Si(001)-(2×1):Cl surface, apart from the reacting sites, reaction GeH4(g) → GeH3* + H* (dissociative adsorption) at the two atoms of one dimer (bare Si and bare Si), in-plane supercell area 2.36 nm² / HSE06-D3(BJ)//r²SCAN+rVV10 (remark: not checked against measurements) / ΔE_ads before reaction (negative if bound) -0.73 eV / energy of the product relative to the separated reactants -2.64 eV
the (50-52)[1-210] symmetric tilt grain boundary in hcp Ru / r²SCAN (remark: not checked against measurements) / work of separation 4.96 J m⁻²
the gas-phase reaction CH3CH(CH3)NHCCH → CH3CHNHCCH + CH3 / a collision-limit estimate on ωB97M-V//PBE0-D3(BJ) with Lindemann falloff (remark: not checked against measurements) / log k upper limit (base 10, k in s⁻¹) at 300 °C and 100 Pa N2 -12.4
a-In-Ga-O (cation ratio In:Ga = 3:1), In atom (with a share of the trapped electrons; neighbours O at 2.11, 2.15 and 2.17 Å; nearest metal In at 2.71 Å; 2.01 Å from the defect) at an O vacancy holding one H (charge -1; as H on metal; the missing O was bonded to 2 In and 1 Ga; nearest metals In at 2.0 Å, In at 2.0 Å, In at 3.4 Å, In at 3.4 Å and In at 3.5 Å) / r²SCAN (remark: not checked against measurements; a learned potential made the glass; metals trap two of the electrons, and in HSE06 such forms are almost never as stable as charge +1; without the cell's charged background, about 0.2 eV higher per unit of positive charge; with the core hole its sign may differ) / In 1s BE shift (initial state only) vs. mean In BE of the defect-free film 0.36 eV / initial-state In 1s core-level shift (CLS) from the same atom's binding energy in the pristine structure 0.17 eV
the reaction MoO2Br2* → MoOBr2* + O* on Mo(110) precovered with 8.0 O per nm², 1.12 nm² cell / rev-vdW-DF2 (remark: this method missed its lab check on clean surfaces' barriers; the layer rearranges into a higher form than its reference, and a lower one may exist; it may split as it lands; the barrier may be far too high, as the path may not begin at the reactant's lowest pose; the saddle has no imaginary mode on a rigid slab) / activation barrier relative to the adsorbed reactant 0.50 eV
interstitial F in amorphous In-Ga-Zn oxide (In:Ga:Zn = 2:1:1), at a site where it rests at charge -1 as a fluoride ion, with F bonded to Ga at 2.10 Å, In at 2.22 Å, Zn at 2.26 Å, Fermi level at the conduction band minimum, against ½F2 / HSE06 (relaxed in HSE06) (remark: a learned potential made the glass; not checked against measurements; one site in one model) / ΔEf (charge -1) -3.21 eV
HZO (Pc, monoclinic), gold incorporated on the hafnium sublattice (AuHf), polar orthorhombic phase, Hf and Zr in alternate (001) planes, charge -3, atom: O with 1 Au at 2.02 Å, 2 Zr at 2.05 to 2.50 Å, 1 Hf at 2.19 Å and 2 O at 2.44 to 2.48 Å, 2.0 Å from the defect / HSE06 ΔSCF on r²SCAN geometries (remark: such values missed their lab check) / ΔEB(O 1s) relative to the same site in the perfect lattice -0.23 eV / O 1s core-level binding energy shift relative to the average over O sites in the perfect crystal -0.47 eV
reaction Sc(CH3NC(CH3)NCH2)* → Sc* + CH3NC(CH3)NCH2* on Al/Sc-terminated Al3Sc(111) precovered with 12.1 N per nm², slab cell with a surface area of 1.16 nm² / r²SCAN+rVV10//rev-vdW-DF2 (remark: this method puts whole depositions too far uphill; the surface itself rearranges; the layer rearranges into a lower form than its reference; the layer rearranges into a higher form than its reference, and a lower one may exist; the layer has a lower arrangement that the search missed; may include a further rebuilding of the surface) / ΔE of reaction with adsorbates at infinite separation -0.31 eV
product complex of the gas-phase ligand exchange Ni(CH2CHCH2)Cp + SiH2Cl2 → NiCpCl + SiH2ClCH2CHCH2, multiplicity: singlet / ωB97M-V//ωB97X-D3(BJ) (remark: not checked against measurements) / enthalpy minus the summed enthalpies of the isolated reactants, all at 298 K -23.1 kJ/mol
a-Ta2O5 with a surface OH coverage of 4.7 per nm², reaction Ru(EtCp)2 → Ru(EtCp)* + EtCp* (Ru(EtCp)2 = bis(ethylcyclopentadienyl)ruthenium), in-plane cell area 1.27 nm² / r²SCAN+rVV10 (remark: this method missed its lab check on barriers; a lower path may exist; one patch of a glass that a learned potential made; the slab has a lower form) / energy barrier with respect to the adsorbed state 3.00 eV / transition-state energy relative to the separated reactants 1.60 eV
surface-bound CH3CHC on aluminum-terminated θ-CuAl2(001) / r²SCAN+rVV10//rev-vdW-DF2 (remark: the same calculation in rev-vdW-DF2 missed its lab check) / ΔEf [CH4(g)/H2(g) reference] 3.02 eV
reaction Ru(CH3NC(CH3)NCH2)(Me-amd)(CO)2* → Ru(Me-amd)(CO)2* + CH3NC(CH3)NCH2* on Al-terminated RuAl(100), Me-amd: N,N'-dimethylacetamidinate / harmonic transition-state theory on rev-vdW-DF2 (remark: this method missed its lab check on barriers) / log10 of the forward rate coefficient in s⁻¹ at 200 °C 11.9 / log10 of the forward rate coefficient in s⁻¹ at 300 °C 12.1 / log10 of the forward rate coefficient in s⁻¹ at 400 °C 12.3 / log10 of the reverse rate constant in s⁻¹ at 300 °C, per site at unit coverages 0.6